Sc3LaC (Pm-3m) by rSCAN → density of states within about 0.2 eV of the Fermi level 1.393 states/eV per atom
WMoCuAl5 (P4/mmm), under biaxial strain of +0.8% in the (001) plane by PW91 (remark: doubtful) → density of states within about 0.2 eV of the Fermi level 0.132 states/eV per atom